Calculations on the Ta-Zn compound TaZn2 (No. 227) with optB88-vdW yield a D(E_F) of 0.390 states/eV per atom.